Calculated properties

Calculations on rhombohedral (R3m) InGaZnO4 in which 6.25% of the Ga is replaced by B ([B] = 7.7×10²⁰ cm⁻³) (crystal with Ga and Zn in separate layers, periodic array of neutral dopants, at the undoped r2SCAN lattice, site symmetry m) with DFT (r2SCAN) (remark: not checked against measurements) yield an average bond length around B of 1.882 angstrom, a shortest nearest-neighbour bond length at the boron atom of 1.478 angstrom, a longest B nearest-neighbor bond length of 3.286 angstrom, a distance of B from the ideal lattice position of 0.46 angstrom, an average bond length of the replaced host atom before doping of 1.932 angstrom and a mean lattice strain Δa/a on cell relaxation of -0.296 %.